monoclinic BiAg2CsS3 (P21/c, #14) by r2SCAN → electronic permittivity by r2SCAN 7.22
(0 1 0)-oriented monoclinic Na2CN2 surface (C2/m, #12) by r2SCAN+rVV10 → surface energy 0.5 J/m2
(2 1 0)-oriented orthorhombic NiWB surface (Pnma, #62) by r2SCAN (remark: on (210), with the saddle 0.26 eV below the gas) → barrier to splitting gaseous H2O in r2SCAN 0.00 eV
(1 0 0)-oriented orthorhombic SnAg2SeS2 surface (Cmc21, #36) by r2SCAN+rVV10 → semilocal electron affinity 4.94 eV, semilocal ionisation energy 5.46 eV
hexagonal NbYN2 (P63/mmc, #194) by r2SCAN, harmonic → lowest optical phonon at Γ (negative if imaginary) by r2SCAN 116 cm⁻¹, highest phonon at Γ without the LO shift by r2SCAN 672 cm⁻¹, lowest phonon among the waves that double the cell (negative if imaginary) by r2SCAN 70 cm⁻¹, most imaginary phonon (negative, or 0 if there is none) by r2SCAN 0 cm⁻¹, top of the phonon spectrum by r2SCAN 672 cm⁻¹, mean phonon frequency by r2SCAN 373 cm⁻¹
(1 2 -2)-oriented monoclinic CsPI3 surface (P21/c, #14) by r2SCAN+rVV10 (remark: perhaps lowered by a distortion) → surface energy 0.2 J/m2
VAlB (Cmcm) by r2SCAN → volume 11 Å³/atom
trigonal Ca9Ge3O2 (P-3m1, #164) by HSE06 → computed band gap 0.7 eV
(1 1 0)-oriented cubic W5Nb11 surface (Pm-3m, #221) by r2SCAN → adsorption energy of F by r2SCAN -2.265 eV
InAsTe3 (P21/m), (001) surface by the study of adsorption in HSE06+D4 (starting from r2SCAN+rVV10's structures) → adsorption energy of CO by HSE06+D4 -0.12 eV
triclinic ZrBiO4 (P-1, #2) by r2SCAN → density 7.59 g/cm³, energy above competing phases 43 meV/atom, cohesive energy 5.58 eV/atom
half-Heusler MgCuSb (F-43m), (110) surface by r2SCAN → surface energy 0.8 J/m2
monoclinic GaSc15Sr16O40 (Cm, #8) by r2SCAN → density 4.48 g/cm³, energy above competing phases 82 meV/atom, cohesive energy 6.21 eV/atom
(11-22)-oriented hexagonal Nb5N6 surface (P63/mcm, #193) by r2SCAN → surface energy 2.1 J/m2
rocksaline MoMgN2 by evGW0 from r2SCAN → least direct gap by evGW0 2.31 eV
SrNiAl2 (Cmcm), (010) surface, no spin by r2SCAN → work function 2.2 eV
LiSm2IrO6 (P21/c) by r2SCAN → shear modulus 60 GPa, Young's modulus 157 GPa
Sr8Pd23NbO32 (Imm2), (101) surface by r2SCAN → surface energy 1.4 J/m2
orthorhombic ordered Mg0.5Zn0.5O (Pna21, #33) by HSE06 → volume 12 Å³/atom
orthorhombic TiFe2Ba3O8 (Ama2, #40) by r2SCAN+U → magnetic moment 0.0 μB/atom
cubic Zn6Hf6N (Fd-3m, #227) by r2SCAN (remark: the magnetic order is undecided) → magnetic moment 0.1 μB/atom
(0001)-oriented 1T-IrTe2 surface by r2SCAN+rVV10 → surface energy 0.4 J/m2
Nb48FeSi15 (P1) by r2SCAN (remark: the magnetic order is undecided) → magnetic moment 0.0 μB/atom
CoO2 (Pnnm) by r2SCAN+U → bulk modulus 247 GPa